Si(100)-(2×1), with one NH2 and one H on each dimer, and every NH2 on the same side of the row, Xe atom (no bond to the surface) of reacted XeF2 (split into Xe (with no bond to the surface) and 2 × F (on Si)), coverage 0.85 per nm² by r²SCAN on r²SCAN+rVV10 geometries (remark: other products may be lower) => ground-state QTAIM charge of Xe 0.01 e, Bader charge on core-ionised Xe, counting the hole's positive charge 0.97 e, Bader electron gain ΔN of the adsorbate in response to core ionization (overestimates the transferred charge) 0.08